{"compound": "ordered W0.25Mo0.75", "space_group": "#225", "system": "at 5 GPa", "method": "optB88-vdW", "polycrystalline longitudinal sound velocity [km/s]": 6.110, "polycrystalline shear wave velocity [km/s]": 3.235, "Debye temperature from elastic wave velocities [K]": 429.7}
{"compound": "CuAg3", "space_group": "Pm-3m", "method": "PET-OMat-S (machine-learned potential)", "polycrystalline longitudinal sound velocity [km/s]": 3.625, "polycrystalline shear wave velocity [km/s]": 1.602, "Debye temperature from elastic wave velocities [K]": 212.0}